DFT results

[HSE] magnesium mercury zinc telluride Mg2HgZn2Te5 (space group R3m): calculated band gap = 1.42 eV
[HSE] CaZnPH (space group R-3m): calculated band gap = 1.45 eV